First-principles data

Formula	System	Theory	Remark	Result
OH-covered a-Ta$_2$O$_5$ with 4.7 OH nm⁻²	reaction O-Zr(C5H5)(NMe2)2* + H2O → O-Zr(C5H5)(NMe2)(OH)* + HNMe2 (co-reactant's ligand exchange; following O-H* + ZrCp(NMe2)3 → O-Zr(C5H5)(NMe2)2* + HNMe2; the grafted Zr is bonded to one O of the surface; one surface proton has also moved), A = 1.27 nm² per surface cell	rev-vdW-DF2//r²SCAN+rVV10	not checked against measurements; one patch of a glass that a learned potential made; the starting surface has a lower form	adsorption energy before reaction, E(adsorbed) − E(separated) -0.86 eV; energy of the separated products relative to the separated reactants, at the best site found -0.49 eV
Ge(110), with one H on each top Ge atom	etch step (*Ge)(*GeH)GeF2 + HCl(g) → (*GeH)GeClF2 + *GeH (HCl breaking the Ge-Ge back bond; once the site has reacted with 1 HF), 1.36 nm² cell	HSE06-D3(BJ)//r²SCAN+rVV10 with a ωB97M-V cluster correction	not checked against measurements	E$_{ads}$ = E(surface + reactant) − E(surface) − E(reactant) -0.21 eV; product energy minus the sum of the isolated reactant energies -0.70 eV
otherwise H-covered AlN(0001)	reaction GeH4(g) + NH2* → NH(GeH3)* + H2(g) (exchange with a surface group; the two bonds swap partners) at a surface Al atom, H on three top atoms in four, a neighbouring Al bears H, 1.00 nm² cell	rev-vdW-DF2//r²SCAN+rVV10	not checked against measurements; the surface rearranged as it relaxed	adsorption energy before reaction, E(adsorbed) − E(separated) -0.77 eV; overall reaction energy, from separated reactants to separated products 0.29 eV; energy change from separated reactants to products still adsorbed on the surface -0.02 eV; product desorption energy 0.31 eV
Si$_{0.5}$Ge$_{0.5}$ (100) with each dimer carrying OH on its Si atom and H on its Ge atom, alternating from one side of the row to the other	reaction O-H* + AlMe3 → O-AlMe2* + CH4 (first ligand exchange), A = 1.22 nm² per surface cell	ωB97M-V//r²SCAN+rVV10	not checked against measurements; one random arrangement of the alloy	adsorption energy before reaction, E(adsorbed) − E(separated) -1.43 eV; overall reaction energy, from separated reactants to separated products -2.15 eV; energy change from separated reactants to products still adsorbed on the surface -2.32 eV; product desorption energy 0.17 eV